Computed values

MgCdS2 (P-4m2, tetragonal) by SCAN → energy of mixing from CdS and MgS in the F-43m structure -0.059 meV/atom